Calculated properties

1. CsCaFe2Cl8 (space group C2/m): DFT (r2SCAN) bandwidth of spin-wave excitations 2.8 meV
2. scheelite-type HfGeO<sub>4</sub>, hafnium-on-germanium antisite defect, under the most favorable growth conditions for the defect: r²SCAN with HSE06 band edges (remark: further charges may be stable) formation energy at the VBM for charge state 0 0.65 eV